Simulation summary

- WTiCo$_{8}$Al$_{2}$ in P3m1, no. 156: DFT (LDA) N(E) within ~0.4 eV of E$_{F}$ 1.296 states/eV per atom, spin polarization near E$_{F}$ -4.64 %, largest local magnetic moment (spin contribution) 0.485 Bohr magnetons
- ScBi$_{3}$Ru$_{2}$O$_{9}$ in C2/m, no. 12: hybrid DFT (HSE06) N(E) within ~0.4 eV of E$_{F}$ 0.092 states/eV per atom, spin polarization near E$_{F}$ -69.66 %, largest local magnetic moment (spin contribution) 0.712 Bohr magnetons
- Nb$_{2}$VN$_{3}$ in Cm, no. 8, +1.2% [100] uniaxial strain: TPSS N(E) within ~0.4 eV of E$_{F}$ 0.282 states/eV per atom
- LuSe$_{5}$ in Cmcm, no. 63, at p = 3 GPa: rev-vdW-DF2 N(E) within ~0.4 eV of E$_{F}$ 0.446 states/eV per atom
- ZrAgSn in Pnma, no. 62: DFT-PBEsol N(E) within ~0.4 eV of E$_{F}$ 0.425 states/eV per atom
- Ge$_{2}$Si$_{9}$C$_{5}$ in R3m, no. 160: DFT-PBEsol N(E) within ~0.4 eV of E$_{F}$ 0.232 states/eV per atom
- ZrNbC in P-3m1, at 2.5 GPa: DFT (r2SCAN) N(E) within ~0.4 eV of E$_{F}$ 0.645 states/eV per atom
- MoWCoNi$_{2}$Si$_{4}$ in C2, no. 5, C2 chemical order, 0% hetero-pairs: DFT-PBEsol N(E) within ~0.4 eV of E$_{F}$ 0.526 states/eV per atom, energy relative to the ordered Cm structure -0.364 meV atom⁻¹
- Zr$_{2}$TiV$_{6}$Mn$_{3}$ in Immm, no. 71, +1% [001] uniaxial strain: BLYP N(E) within ~0.4 eV of E$_{F}$ 1.089 states/eV per atom
- Pb3Si13 in R3m, +1.5% uniaxial strain along [0001]: DFT (r2SCAN) N(E) within ~0.4 eV of E$_{F}$ 0.146 states/eV per atom, energy relative to the unstrained structure 2.305 meV atom⁻¹, axial stress under uniaxial loading (tensile positive) 2.046 GPa
- HfPtS4 in I41md: DFT-PBEsol N(E) within ~0.4 eV of E$_{F}$ 0.444 states/eV per atom
- Mn$_{2}$Au$_{5}$Si in Pbam, no. 55: DFT-PBEsol N(E) within ~0.4 eV of E$_{F}$ 0.522 states/eV per atom, spin polarization near E$_{F}$ -40.03 %, largest local magnetic moment (spin contribution) 3.916 Bohr magnetons
- Lu$_{6}$Se$_{5}$ in C2/m, no. 12, constrained to the Sc$_{6}$Se$_{5}$ lattice: hybrid DFT (HSE06) N(E) within ~0.4 eV of E$_{F}$ 0.408 states/eV per atom
- Mn3B in Pnma: BEEF-vdW N(E) within ~0.4 eV of E$_{F}$ 1.179 states/eV per atom, spin polarization near E$_{F}$ 15.11 %, largest local magnetic moment (spin contribution) 2.908 Bohr magnetons
- Ti$_{3}$Nb$_{2}$V$_{2}$N$_{7}$ in R3m, no. 160, at p = 10 GPa: DFT (r2SCAN) N(E) within ~0.4 eV of E$_{F}$ 0.547 states/eV per atom
- HfTa$_{2}$TiO$_{8}$ in P2/m, no. 10: vdW-DF2 N(E) within ~0.4 eV of E$_{F}$ 0.427 states/eV per atom, spin polarization near E$_{F}$ 42.35 %, largest local magnetic moment (spin contribution) 0.840 Bohr magnetons